DFT results

GGA-PBEsol predicts that N at the Σ3 symmetric tilt boundary with (111) boundary plane and [1-10] tilt axis in fcc Cu (one solute per 0.66 nm² of boundary area) (remark: the same calculation in r2SCAN missed its lab check) has a segregation energy at the most stable site, relative to an interstitial site in bulk Cu (negative = favorable segregation) of -0.09 eV.
r²SCAN predicts that C at the Cu(111)/Ti(0001) coincidence interface (solute in its most stable interstice, coverage 1 atom per 0.66 nm², 4 surface cells matched to 3, twisted by 30°, Ti lattice strained -0.6% and -0.6%) (remark: not checked against measurements; an idealized interface, with no sites tried inside the Ti; a lower, rearranged form isn't counted) has a ΔE_seg from a bulk Cu interstitial site (negative = attractive) of -2.27 eV.